Calculated properties

monoclinic KSnTe4V [Pm, monoclinic] / r2SCAN+rVV10 / field gradient Vzz (K): -1.53 ×10²¹ V/m² / field gradient's asymmetry (K): 0.70 / quadrupole coupling size (K): 2.23 MHz / highest NQR line (K): 1.20 MHz / field gradient Vzz (Sn): -0.74 ×10²¹ V/m² / field gradient's asymmetry (Sn): 0.29